{"compound": "alpha-elemental tin", "system": "+1% biaxial strain in (001), no Poisson relaxation", "method": "GFN1-xTB (tight binding)", "lowest Γ-point phonon frequency excluding acoustic modes (imaginary reported as negative) [cm⁻¹]": 208.3}
{"compound": "elemental potassium", "space_group": "No. 229", "system": "biaxially strained by -1.6% in the (110) plane", "method": "PBEsol", "D_calc [g/cm3]": 0.932, "⟨dNN⟩ [Å]": 4.446, "smallest first-neighbour distance of potassium [Å]": 4.446, "first-shell K bond distance (max.) [Å]": 4.535, "strain perpendicular to the (110) plane [%]": 1.334, "measured": "unstrained K (Im-3m): density = 860 kg/m³ (at STP)"}
{"compound": "zinc-blende CdTe", "space_group": "F-43m", "system": "+1.6% uniaxial strain along [110]", "method": "PBEsol on HSE06 bands + spin-orbit coupling", "direction-averaged μe at 300 K [cm²/Vs]": 1301, "electron mobility along the stress direction at 300 K [cm²/Vs]": 1304, "μn (⊥ stress, avg., 300 K) [cm²/Vs]": 1300, "hole mobility at 300 K averaged over x, y and z [cm²/Vs]": 120.4, "μp (∥ stress, 300 K) [cm²/Vs]": 85.10, "300 K mobility of holes averaged over directions perpendicular to the stress [cm²/Vs]": 138.1, "measured": "CdTe (F-43m): hole mobility = 100 cm²/(V s) (300 K, undoped); unstrained CdTe (F-43m): electron mobility = 1000 cm²/(V s) (298 K)"}
{"compound": "ZrNbCN", "space_group": "No. 109", "method": "PBEsol", "atomic volume [Å^3/atom]": 11}
{"compound": "NaI", "space_group": "Fm-3m", "system": "at 1 GPa", "method": "GW (G0W0 from PBE)", "computed direct gap Eg,dir [eV]": 5.760, "measured": "NaI (Fm-3m) at ambient pressure: band gap = 5.96 eV (from Wannier series limit, n=1 and 2 lines, optical exciton series)"}
{"compound": "Mo2RuCu", "space_group": "No. 99", "method": "SCAN", "density of electronic states g(E) within roughly 0.2 eV on either side of the Fermi level [states/eV per atom]": 0.894, "mean carrier speed at the Fermi energy [10⁵ m/s]": 2.767}
{"compound": "AlBNP", "space_group": "No. 156", "system": "ε_[1-100] = -1.5%, uniaxial", "method": "PBEsol", "remark": "without LO-TO splitting", "highest-frequency Γ mode without LO–TO splitting [cm⁻¹]": 858}
{"compound": "rocksalt lithium iodide", "system": "biaxially strained by +0.75% in the (001) plane", "method": "LDA", "reciprocal of the direction-averaged inverse hole effective mass [m_e]": 0.742, "elastic strain energy [meV/atom]": 0.433, "average in-plane stress (tensile positive) [GPa]": 0.392}